Simulation summary

With LAK ΔSCF on r²SCAN geometries, we obtain for an O atom (of a hydroxyl; neighbours In at 2.23 Å (which has 5 O), In at 2.26 Å (5 O), Zn at 2.37 Å (4 O); H at 0.966 Å; 0.97 Å from the defect) at interstitial H (charge +1; as a hydroxyl; nearest metals In at 2.7 Å, In at 2.8 Å, Zn at 2.9 Å, In at 3.2 Å and In at 3.6 Å) in amorphous InGaZnO4 of low density (4.75 g/cm³) (remark: a learned potential made the glass; includes a lasting rearrangement of the glass; without the cell's charged background, about 0.2 eV higher per unit of positive charge) a ΔBE(O 1s) relative to the O mean in the defect-free film of 2.06 eV.